First-principles data

r²SCAN+rVV10 run on monolayer PbSnSeTe in the SnS structure (Sn, Se above, Pb, Te below), uniform polarization switching, lattice not relaxed along the path (remark: not checked against measurements) finished: switching energy barrier = 72.31 meV per 4-atom cell
HSE06 on r²SCAN+rVV10 geometries run on single layer Pb₂SeTe of SnS type (upper: Pb and Se, lower: Pb and Te), uniform polarization switching, lattice not relaxed along the path (remark: not checked against measurements; not at this method's own saddle) finished: switching energy barrier = 6.34 meV per 4-atom cell